First-principles data

[r²SCAN] GaAs (gallium arsenide), B–Cu defect pair (BGa–CuGa), charge -1, Cs symmetry, local vibrational mode: the highest of 3 (remark: a nearby empty level may soften the modes too much): harmonic wavenumber ν̃ = 516 cm⁻¹, harmonic frequency calculated in the 64-atom host supercell with one k-point = 526 cm⁻¹, harmonic LVM frequency for ¹⁰B instead of ¹¹B at the defect B site = 539 cm⁻¹
[ωB97M-V//ωB97X-D3(BJ)] gaseous VCl3(NiPr2)⁺, cation of: trichloro(diisopropylamido)vanadium (remark: the ion is at best metastable): ground-state 2S + 1 value = 1
[HSEsol] cubic yttria (Ia-3), Ca–Zr defect pair (CaY–ZrY), lowest-energy configuration for each charge state (remark: the supercell may bias an open shell's anisotropy; not checked against measurements): lowest of the three principal elastic dipole components, charge -1, Fermi level pinned to the VBM (positive = lattice dilation) = -4.6 eV, middle eigenvalue of the elastic dipole tensor, charge state -1, E_F at the valence band maximum (positive for lattice expansion) = -3.0 eV, P_1 in the -1 charge state for E_F = E_v (elastic dipole principal values ordered P_1 ≥ P_2 ≥ P_3, positive for dilatation of the crystal) = 0.0 eV
[LAK on r2SCAN geometries] amorphous In-Ga-O with In:Ga = 1:5, Ga atom (bonded to 5 O; 3.41 Å from the defect) at an O vacancy (charge 0; the missing O was bonded to 3 Ga; nearest metals Ga at 1.4 Å, Ga at 1.7 Å, Ga at 2.8 Å, Ga at 3.1 Å and Ga at 3.3 Å) (remark: such values missed their lab check; a learned potential made the glass; includes a lasting rearrangement of the glass): C_Q(⁷¹Ga) = -12.7 MHz
[BEEF-vdW on rev-vdW-DF2 geometries] wurtzite ZnO, clean (10-10) surface, ordered monolayer of the phosphonic acid C12H11O3P (R-PO(OH)2 → RPO3H* + H*, R = biphenyl-4-yl, H* on a surface anion) (remark: not checked against measurements; a small difference, which magnifies errors; at one density or more, protons moved, so the layer isn't quite the equation's product): differential reaction energy per molecule from 2.39 to 2.98 molecules/nm² (negative = favorable) = -3.5 eV, differential reaction energy per molecule from 2.98 to 3.98 molecules/nm² (negative = favorable) = -2.0 eV
[G0W0@ωB97X-D3(BJ)//ωB97X-D3(BJ)] gaseous TiF2(NMe2)2, name: bis(dimethylamido)difluorotitanium (remark: not checked against measurements): IE of occupied level 7, numbered from the top with degenerate levels merged = 13.8 eV, IE of occupied level 8, numbered from the top with degenerate levels merged = 14.0 eV, IE of occupied level 9, numbered from the top with degenerate levels merged = 14.2 eV, IE of occupied level 10, numbered from the top with degenerate levels merged = 14.2 eV, IE of occupied level 11, numbered from the top with degenerate levels merged = 14.3 eV, IE of occupied level 12, numbered from the top with degenerate levels merged = 14.6 eV
[r2SCAN-D4//ωB97X-D3(BJ)] gas-phase dissociative ionization e⁻ + WCl5(NEt2) → WCl5 + NEt2⁺ (rearranged) + 2 e⁻ (remark: not checked against measurements): thermochemical threshold at 0 K = 7.45 eV
[HSE] AlN (aluminum nitride), S–vacancy defect pair (SN–VAl), charge -1, spin 1/2, about C1 symmetry, nucleus: Al with 4 N at 1.87 to 1.89 Å, 1.87 Å from the atom with the most spin (remark: the isotropic part lacks core polarization): principal ²⁷Al hyperfine coupling of smallest magnitude = -27.8 MHz, intermediate-magnitude principal component of A(²⁷Al) = -30.8 MHz, largest-magnitude principal value of the ²⁷Al hyperfine tensor = -31.2 MHz
[r2SCAN on HSE06 geometries] GaN (gallium nitride), As–As defect pair (AsN–AsN), charge +1, spin 1/2, about Cs symmetry, nucleus: Ga with 2 N at 1.87 Å and 2 As at 2.29 Å, 2.29 Å from the atom with the most spin (remark: the isotropic part lacks core polarization; in a test radical the isotropic part was over 25% off the all-electron value): ⁶⁹Ga isotropic hyperfine coupling = -25.8 MHz, dipolar hyperfine coupling T(⁶⁹Ga) (A∥ = A_iso + 2T) = 26.9 MHz
[r²SCAN] monoclinic hafnia (P21/c), Lu–Sn defect pair (LuHf–SnHf), lowest-energy configuration for each charge state (remark: the supercell may bias an open shell's anisotropy; not checked against measurements): rate of change of formation energy with (001) in-plane biaxial tensile strain at charge 0 = -62 meV/%, dE_f/dε (uniaxial stress ∥ [100], tensile ε > 0, q = 0) = -19 meV/%
[rev-vdW-DF2] WOCl4_ad on the Si-terminated (112) facet of tetragonal WSi2 in the presence of 14.5 preadsorbed silicon atoms per nm², supercell area of 1.24 nm² (remark: the surface itself rearranges; the layer rearranges into a lower form than its reference; the search may have missed a lower arrangement of the layer): net atoms-in-molecules (AIM) charge of the adsorbate = -2.03 e, work function shift upon adsorption = 0.73 eV, highest-frequency harmonic mode of the adsorbate = 678 cm⁻¹
[DFT-LDA] polar orthorhombic (Pca21) HfO2 with La on 6.25% of the cation sites and Nb on 6.25% of the cation sites, (001) film at 0% biaxial strain, one quasi-random Hf28La2Nb2O64 cell, uniform polarization reversal through the tetragonal structure (remark: the same calculation in r2SCAN+rVV10 missed its lab check; real films switch at far lower fields): E_c,int from the path's maximum slope, forward direction = 12.5 MV/cm, homogeneous-switching coercive field from the path's steepest slope, backward = 13.8 MV/cm
[r2SCAN+rVV10] short-circuited Rh/o-Hf0.5Zr0.5O2/Rh heterostructure (polar Pca2_1 phase, all layers (111)-oriented), 6 cation planes thick, ordered alloy, fcc Rh strained to fit the film, abrupt single-domain model, polarization counted from cubic fluorite, with 1/2 O added and 1/2 H added for each outermost cation at its top interface, polarized away from the top interface, at the interface that the polarization points toward (remark: not checked against measurements): surface density of contacts between the film's O and the electrode's Rh = 6.6 per nm², minimum distance between O in the film and Rh in the electrode = 2.02 Å, average O–Rh contact length (O in the film, Rh in the electrode) = 2.07 Å, surface density of contacts between the film's Zr and the electrode's Rh = 17.7 per nm², minimum distance between Zr in the film and Rh in the electrode = 2.87 Å, average Zr–Rh contact length (Zr in the film, Rh in the electrode) = 3.37 Å
[detailed balance with unit sticking on r2SCAN+rVV10//rev-vdW-DF2] AlH2(EtCp) adsorbed on Al/Ru-terminated RuAl(110) (remark: the same calculation in rev-vdW-DF2 missed its lab check on binding energies; an adsorbate's ring lies on the surface, and has nearly left its metal; the slab's lower magnetic state isn't used): log10 k_des (s⁻¹) at 200 °C = -33.0, log10 k_des (s⁻¹) at 300 °C = -23.8, log10 k_des (s⁻¹) at 400 °C = -17.4
[rev-vdW-DF2] atomic H adsorbate on the Si termination of Mo3Si(110) after preadsorption of O to an areal density of 17.0 atoms/nm², supercell area of 1.35 nm² (remark: the surface itself rearranges; the layer rearranges into a lower form than its reference; the layer has a lower arrangement that the search missed; the search may have missed a lower arrangement of the layer; may include a further rebuilding of the surface): closest H(ads)–Si(surf) contact = 1.47 Å
[RPBE] P diffusion along the fcc-Rh (001) Σ5 twist grain boundary (remark: the same calculation in r2SCAN missed its lab check): energy of the segregated solute minus that at its most stable site in bulk Rh = -1.29 eV
[r2SCAN+rVV10] bare (110)-oriented Mo, band of the symmetric Mo-F stretch of F bonded to three Mo (one mode per cell) at the reacting site before the step F* + BF2* → BF3 (earlier: BF3 dissociates at its bond to F), 1.1 nm² surface cell (remark: not checked against measurements): infrared intensity per cell for polarization perpendicular to the surface = 2.1 km/mol
[binary-encounter-Bethe (BEB) theory on Hartree-Fock orbitals with an ωB97M-V threshold] gaseous GaCl2(OSiH3), name: dichloro(siloxo)gallium (remark: this method missed its lab check): peak electron-impact total ionization cross section (TICS) = 13.6 Å²
[ωB97M-V//PBE0-D3(BJ)] gas-phase reaction Rh(iPr-amd)3 + H2 → RhH(iPr-amd)2 + HiPr-amd, iPr-amd: N,N'-diisopropylacetamidinato (remark: not checked against measurements): ΔG_rxn at 500 K and 1 bar = -5 kJ mol⁻¹, ΔG_rxn at 700 K and 1 bar = -33 kJ mol⁻¹
[RPBE//r2SCAN+rVV10] (100) surface of β-ZrF4, ligand transfer F* + AlCl(CH3)2 → CH3* + AlFCl(CH3), which hands CH3 to a top Zr atom (originally bonded to 6 F; already with 1 CH3 in place of as many F), 1.54 nm² supercell (remark: r2SCAN+rVV10 missed its lab check on barriers; a barrierless path may exist; a higher saddle may lie on the way; a lower path may exist; the barrier may be largely the molecule's release from another site; the product has a lower form): effective barrier including desorption, defined as the largest rise from any state to a later state = 1.53 eV
[PBEsol on rescaled r2SCAN geometries] orthorhombic ZrSi2 (zirconium disilicide) (Cmcm), free-standing (001) nanofilm (thickness 1.1 nm), conduction along [1-10] at 300 K, 6 atomic planes thick (remark: not checked against measurements): width-normalised Sharvin conductance G_Sh/W = 3.87 G₀/nm, ballistic conductance per unit cross-sectional area = 0.275 ×10¹⁵ S/m², ballistic G/A as a fraction of the bulk value = 1.14, relative conductivity σ/σ_bulk (constant-τ approximation, same τ for both) = 1.12
[ωB97M-V/SMD//B3LYP-D4] the aqueous cleavage of the Si-O bond of Si(C6H5)(OH)2-OSiH3 (a cluster model of a low-k film or a silane's monolayer) by H3PO4, 3 further explicit waters, etchant at 1 mol/L, associative path (remark: this method missed its lab check): Gibbs free energy of activation ΔG‡ at 25 °C for the greatest climb from the reactants or any previously reached minimum = 65.9 kJ mol⁻¹, log10 k (Eyring, per bond, k in s⁻¹, 25 °C, 1 M etchant) = 1.2, log k_2 (Eyring, per bond, k_2 in M⁻¹ s⁻¹, 25 °C, infinite dilution) = 1.2
[HSE] h-boron nitride (P63/mmc), Be–Si defect pair (BeB–SiB), at the measured lattice, charge -1, spin 1/2, about C1 symmetry, nucleus: Be with 3 N at 1.54 to 1.58 Å, part of the defect, 2.51 Å from the atom with the most spin (remark: this charge is never the stable one): isotropic part of the beryllium-9 hyperfine coupling tensor = 0.36 MHz, ⁹Be anisotropic hyperfine parameter b (A∥ = a + 2b) = -0.43 MHz, ⁹Be quadrupole coupling constant = 2.41 MHz, η_Q = 0.12, net spin within the atom's Voronoi cell = 0.004 electrons, N_p↑ − N_p↓ in the atom's PAW sphere = -0.001 electrons
[G0W0@ωB97X-D3(BJ)//ωB97X-D3(BJ)] gaseous SiH2(NsBu2), name: (di-sec-butylamido)dihydridosilicon (remark: not checked against measurements): IE of occupied level 13, numbered from the top with degenerate levels merged = 13.3 eV, IE of occupied level 14, numbered from the top with degenerate levels merged = 13.8 eV, IE of occupied level 15, numbered from the top with degenerate levels merged = 14.3 eV, IE of occupied level 16, numbered from the top with degenerate levels merged = 14.8 eV, IE of occupied level 17, numbered from the top with degenerate levels merged = 15.2 eV, IE of occupied level 18, numbered from the top with degenerate levels merged = 15.5 eV